Calculated properties

## Ge$_{2}$IrLa$_{5}$N (Cmc2$_{1}$)
r²SCAN results
mean Bader charge (La): 1.41 e
mean Bader charge (Ir): -1.98 e
mean Bader charge (Ge): -1.66 e
mean Bader charge (N): -1.75 e

## MgSc3S4 (I4/mmm)
r²SCAN results
mean Bader charge (Mg): 1.71 e
mean Bader charge (Sc): 1.63 e
mean Bader charge (S): -1.65 e